First-principles data

* CH3CH2CH2CH adsorbed on Al-terminated Al3Ti(110): rev-vdW-DF2 shortest interfacial C–Al bond, adsorbate C to surface Al 1.98 Å, shortest interfacial C–Ti bond, adsorbate C to surface Ti 2.65 Å, shortest interfacial H–Ti bond, adsorbate H to surface Ti 2.11 Å, maximum C-C bond length within the adsorbate 1.54 Å
* Ru(acac)3 adsorbed on Al-terminated RuAl(100), acac: acetylacetonate: rev-vdW-DF2 shortest interfacial C–Al bond, adsorbate C to surface Al 2.16 Å, shortest interfacial O–Al bond, adsorbate O to surface Al 1.85 Å, maximum C-C bond length within the adsorbate 1.52 Å, d_max(Ru-O) within the adsorbate 2.34 Å, d_max(C-O) within the adsorbate 1.46 Å